Simulation summary

At the SevenNet-l3i5 (machine-learned potential) level, CdSn5Te5S (No. 8) (remark: doubtful: the cell and its end members may not have kept one structure) shows a mixing energy relative to CdSn5Te6 and CdSn5S6 in the C2/m structure of 4.802 meV atom⁻¹.